NiAl (CsCl prototype), Σ5 (210)[001] symmetric tilt GB, Cl on Ni site, lowest-energy site, one solute atom per 0.73 nm² by r2SCAN meta-GGA → shortest Cl-Al distance from the solute 2.18 Å, Bader charge of the Cl solute -1.16 e, Voronoi volume of the Cl solute 15.5 Å³
Cl substituting for Al at the coincidence interface of Al-terminated θ-CuAl2(001) with two sheets of graphene, most stable site, one solute atom per 1.08 nm², matched at 3:20 surface cells, rotated by 15°, graphene strained by 3.5% and -0.4% by r²SCAN+rVV10 (remark: an idealized interface, with no sites tried inside the graphene) → shortest Cl-Al distance from the solute 2.16 Å, Voronoi volume of the Cl solute 23.7 Å³